With r2SCAN meta-GGA, we obtain for CsRb2Au3Sb2 (#166) (cell parameters taken from CsRb2Au3As2) a lowest ω_opt(Γ) (< 0 if imaginary) of 30.68 1/cm, a one-third of the trace of the high-frequency dielectric tensor of 8.318 and a directionally averaged long-wavelength refractive index of 2.884.

Calculations on CsNaPH (#156) (pressurized to 3 GPa) with GGA-PBEsol yield a lowest ω_opt(Γ) (< 0 if imaginary) of 118.5 1/cm, a one-third of the trace of the high-frequency dielectric tensor of 5.225, a directionally averaged long-wavelength refractive index of 2.286 and an extraordinary minus ordinary refractive index of -0.021.

Calculations on BeO (#136) (+2% uniaxial deformation along [110]) with Tersoff (force field) yield a lowest ω_opt(Γ) (< 0 if imaginary) of 212.2 1/cm.

Calculations on MgLuAlO4 (Imma) (+1% uniaxial strain along [010]) with GGA-PBEsol yield a lowest ω_opt(Γ) (< 0 if imaginary) of 70.75 1/cm, a one-third of the trace of the high-frequency dielectric tensor of 3.635 and a directionally averaged long-wavelength refractive index of 1.906.